Calculated properties

Calculations on an F atom (bonded to C; F-C 1.34 Å; one of 6 alike) of intact adsorbed octafluorocyclobutane on bare (10-10) face of AlN (at a coverage of 1.08/nm²) with r2SCAN on r2SCAN+rVV10 geometries yield a Q_Bader of F (ground state) of -0.65 e and a range of initial-state F 1s core-level shifts among like atoms (max − min) of 0.18 eV.
Calculations on one impact of a neutral 5 eV F atom on bare (110) face of Mo (incident at 90° to the surface plane, undeflected path 0.87 and 0.84 Å from Mo atoms at the top and 2.1 Å below it, respectively, target temperature 0 K, depth increasing inward from the highest host atom) with r2SCAN molecular dynamics (remark: one trajectory, not a mean) yield a distance from the projectile to the nearest atom at 39.8 fs of 1.99 Å, a distance from the projectile to the nearest atom at 47.3 fs of 2.14 Å, a distance from the projectile to the nearest atom at 137.6 fs of 1.71 Å, a distance from the projectile to the nearest atom at 261.5 fs of 2.80 Å, a distance from the projectile to the nearest atom at 396.2 fs of 2.02 Å and a distance from the projectile to the nearest atom at 596.7 fs of 2.27 Å.
Calculations on the reaction O-H* + In(acac)3 → O-In(acac)2* + Hacac (first ligand exchange) on hydroxylated rutile SnO2(110) with 4.7 terminal OH and 4.7 bridging OH per nm² (1.29 nm² surface cell) with r2SCAN+rVV10 (remark: not checked against measurements; sensitive to the slab's thickness) yield a ΔE_ads before reaction (negative if bound) of -1.52 eV, an E_rxn (separated products vs. separated reactants) of -0.61 eV, a ΔE_rxn from the separated reactants to the separated products, at the most favourable site found of -0.88 eV, a reaction energy from separated reactants to adsorbed products, before desorption of -1.40 eV and an energy cost of desorbing the gaseous product from the surface of 0.79 eV.
With HSE06 ΔSCF on r2SCAN+rVV10 geometries, we obtain for an O atom (in Cl2MoO2; bonded to Mo, and to Si of the surface) of reacted MoO2Cl2 (turned into BrCl2MoO2 (with Br from the slab, on Si)) on Si(100)-(2×1), with one Br on each dimer atom (coverage 0.85 per nm²) (remark: its lab check passed, but had no case like this; other products may be lower; less sure, as electrons probably drifted into a level that the hole pulls down) a BE(O 1s) relative to E_vac of the surface prior to adsorption (single-line experimental calibration) of 536.38 eV.
Calculations on the band of the antisymmetric Hf-O stretch of O bonded to Hf and three La (mixed with the antisymmetric La-O stretch of O bonded to Hf and three La; one mode per cell) at the reacting site after the step O-H* + O-HfCl3* → (O)2HfCl2* + HCl (earlier: HfCl4 binds at O-H and loses Cl as HCl) on hydroxylated hexagonal La2O3(0001) surface with 10.0 OH/nm² (cell area 1.2 nm²) with r2SCAN+rVV10 (remark: one of several forms of this termination; the product may have lower forms) yield an average bond length for the stretching mode of 2.022 Å and a Cartesian spring constant between the bonded atoms along the internuclear axis of 9.9 eV/Å².
With r²SCAN, we obtain for a C–vacancy defect pair (C_Si–V_Si) in 4H-silicon carbide (4H polytype, charge -2, Cs symmetry, local vibrational mode: the 2nd highest of 4 found about its light atoms, mostly of atoms other than the defect's C, in a phonon gap) (remark: its lab check passed, but had no case like this; the ground state's spin is unsure; further local modes may be missing) a vibrational frequency in the harmonic approximation of 697 cm-1 and a harmonic vibrational wavenumber after ¹²C → ¹³C isotopic substitution of the defect's C of 696 cm-1.
Calculations on a Sr–H defect pair (Sr_La–H_i) in rhombohedral perovskite LAO (most stable geometry for each charge state) with DD-r2SCAN (remark: rough, as the host's stress is far from linear; the pair may not be bound; depends on the cell's size; not checked against measurements) yield a rate of change with pressure of ET − EV for the (0/-2) level of 12 meV/GPa and a shift per unit pressure of the (0/-2) trap depth measured from the conduction band edge, EC − ET of -20 meV/GPa.
With r²SCAN, we obtain for an O atom (bonded to 3 Ga; 3.81 Å from the defect) at an O vacancy (charge +2; the missing O was bonded to 4 Ga; nearest metals Ga at 2.1 Å, Ga at 2.1 Å, Ga at 2.3 Å, Ga at 2.4 Å and Ga at 3.1 Å) in amorphous form of Ga2O3 (remark: not checked against measurements; a learned potential made the glass; without the cell's charged background, about 0.2 eV higher per unit of positive charge; with the core hole its sign may differ) an initial-state chemical shift of the O 1s binding energy from its mean in the defect-free film of -0.10 eV and an initial-state O 1s core-level binding energy shift relative to the same atom in the defect-free structure of 0.52 eV.
Calculations on a regular Ge-Ge bond with added NH near the interface of nitrided GeO2 on Ge(001) (d_int = 1.1 Å (in Ge, from interface #2)) with HSE (remark: one site in one model; a metastable level; a lower structure may be missing; a nearby site is lower; a lower state of another sort isn't counted; its rebonding leaves an atom further out short of a bond; this method missed its lab check) yield a (+2/+1) charge transition level above the Ge VBM of 0.17 eV.
Calculations on the reaction O(surface) + 2 HF(g) → 2 F(surface) + H2O(g) on (111)-oriented bixbyite In2O3 with 6.8 oxygen atoms per nm² of its clean surface exchanged for fluorine at 2 F per O (1.78 nm² surface cell) with RPBE//r2SCAN+rVV10 (remark: not checked against measurements; a rebuilt layer, which a real surface needn't reach) yield a mean energy change of the reaction on going from 5.1 nm⁻² to this coverage of -0.74 eV.
With r2SCAN-D4/SMD//B3LYP-D4, we obtain for the aqueous cleavage of the Si-N bond of Si(NHSiH3)(NH2)2-NHSiH3 (a cluster model of silicon nitride) by H3PO4 with H3O⁺ (3 further explicit waters, etchant at 1 mol/L, its parts already together, associative path) (remark: this method missed its lab check; probably overstates the barrier, as another protonated group would leave first; ωB97M-V's Si-N barriers are far below those from measured etch rates) a ΔG‡ at 25 °C (maximum rise in G from the reactants or any prior minimum) of 41.6 kJ mol⁻¹ and a common logarithm of the transition-state theory (TST) rate per bond per second with 1 molar pre-associated etchant at 25 °C of 5.5.
Calculations on SiH2I on Si-terminated TaSi2(10-12) with 9.2 Cl atoms per nm² preadsorbed (surface cell area 1.53 nm²) with rev-vdW-DF2 (remark: this method missed its lab check on clean surfaces; the surface itself rearranges; the layer rearranges into a higher form than its reference, and a lower one may exist; the layer has a lower arrangement that the search missed; may include a further rebuilding of the surface; the layer is metastable) yield a formation energy w.r.t. SiH4(g) + HI(g) + H2(g) of -0.32 eV and an E_ads − E_ads(clean surface), positive if weaker of 1.45 eV.
With rev-vdW-DF2, we obtain for the band of the antisymmetric C-H stretch of CH3 bonded to C (6 modes per cell) at the reacting site before the step O-H* + O-SiH2(NHtBu)* → (O)2SiH2* + tBuNH2 (earlier: SiH2(NHtBu)2 binds at O-H and loses NHtBu as tBuNH2) on amorphous InGaZnO4 slab bearing 6.9 OH per square nanometer of surface (cell area 1.2 nm²) (remark: not checked against measurements; one small patch, and a learned potential made the glass) an IR intensity per cell from the dynamic dipole normal to the surface of 81 km/mol.
Calculations on a surface Si atom (bonded to 3 N, and to Cl of the adsorbate; 0.1 Å below the adsorbate-free surface's top heavy atom) beside the adsorbed product of the step SiCl3* → SiCl2* + Cl* (earlier: Si2Cl6 dissociates at its bond to SiCl3; SiCl3 = trichlorosilyl) on bare (0001) β-Si3N4 (at a coverage of 0.67/nm²) with PBEsol ΔSCF on r2SCAN+rVV10 geometries (remark: its lab check passed, but had no case like this; the surface is metastable, as it has a lower form; the product may have lower forms) yield a BE(Si 2p3/2) relative to E_vac of the surface prior to adsorption (single-line experimental calibration) of 106.49 eV and a ΔBE(Si 2p3/2) vs. the substrate peak of -0.23 eV.
With optB88-vdW//rev-vdW-DF2, we obtain for ZrHF3* → ZrF3* + H* on D0₂₃-ZrAl3(110), Al-terminated (remark: this method puts whole depositions too far uphill) a reaction energy for separately adsorbed reactants and products of 0.58 eV.
With HSE06 on r2SCAN geometries, we obtain for an O atom (bonded to 2 Ga and 2 Zn; to 1 Ga and 2 Zn without the defect; 2.68 Å from the defect) at an O vacancy holding two H (charge 0; as two H on metals; the missing O was bonded to 4 Zn; nearest metals Zn at 2.0 Å, Zn at 2.1 Å, Zn at 2.4 Å, Zn at 2.8 Å and Zn at 2.9 Å) in a-GaZnO (Ga:Zn = 1:5) (remark: such values missed their lab check; a learned potential made the glass; includes a lasting rearrangement of the glass) a ¹⁷O quadrupolar coupling constant C_Q of 1.76 MHz.
With PBE0-D3(BJ)//ωB97X-D3(BJ), we obtain for the gas-phase dissociative ionization e⁻ + Co(CO)(NO)(PMe3) → Co(CO)(NO) + PMe3⁺ + 2 e⁻ (remark: not checked against measurements) a thermodynamic threshold energy at 0 K of 9.25 eV.
With r²SCAN, we obtain for an O atom (bonded to 3 Ga; 3.38 Å from the defect) at interstitial H (charge -1; as a hydroxyl; nearest metals Ga at 2.5 Å, Zn at 2.5 Å, Ga at 2.6 Å, Ga at 2.7 Å and Ga at 2.9 Å) in a-GaZnO (Ga:Zn = 5:1) (remark: such values missed their lab check; a learned potential made the glass; metals trap two of the electrons) a ¹⁷O quadrupolar coupling constant C_Q of 6.26 MHz and a quadrupole asymmetry parameter η of 0.21.
With HSE, we obtain for a Ta interstitial (Ta_i) in BiSbTe3 (space group P2/m) (chemically ordered alloy) (remark: an unsure finite-size correction; a lower state may be missing; a charge may not be stable; this method missed its lab check on levels) a zero-phonon energy for hole capture at a centre of charge +2 of 0.39 eV, a reorganisation energy λ for hole capture by a centre of charge +2 of 0.13 eV, a luminescence band maximum for radiative capture of a hole by the defect with charge +2 of 0.26 eV and a free-to-bound emission linewidth at room temperature (hole capture in charge state +2) of 0.20 eV.
With r2SCAN+rVV10, we obtain for zinc blende Zn0.67Mg0.33O with Be on 4.17% of the cation sites (stress-free, one quasi-random Zn30Mg16Be2O48 cell) a cell volume per cation of 22.91 Å^3.
Calculations on the breaking of the Ge-Si bond in a cluster model of SiGe, GeH2F-SiH3, on reaction with HF in the aqueous phase (direct mechanism with no adduct intermediate, 3 additional explicit waters, etchant concentration 1 mol/L) with ωB97M-V/C-PCM//B3LYP-D4 (remark: this method missed its lab check; the change with temperature is unreliable; ωB97M-V's barriers for Ge and SiGe are far above those from measured etch rates) yield a base-10 logarithm of the per-bond Eyring rate in s⁻¹ at 80 °C and an etchant concentration of 1 mol L⁻¹ of -14.2.
With RPBE//rev-vdW-DF2, we obtain for CO2* → CO* + O* on Al/Cu-terminated η2-CuAl(001) (axes b < c < a) an activation energy from the adsorbed reactant of 0.67 eV and an Ea,app (from the gas-phase reactant) of -0.09 eV.
With rev-vdW-DF2, we obtain for an ordered monolayer of the amine C12H27N (R-NH2 → RNH2*, R = dodecyl) on clean rutile TiO2(110) (surface density 2.61 molecules per nm², 1 in each cell) (remark: this kind of calculation missed its lab check; sensitive to the slab's thickness; such changes were mostly too negative) a work function shift ΔΦ on coating (vacuum-level step, excluding band bending) of -1.86 eV.
With HSE, we obtain for interstitial Ag in GeAsSe (space group Pnna) (remark: this charge state isn't settled) a nearest-neighbour Ag–Se distance, charge state +1 of 2.55 Å, a nearest-neighbour Ag–Se distance, charge state -1 of 2.55 Å and a nearest-neighbour Ag–Se distance, charge state -2 of 2.54 Å.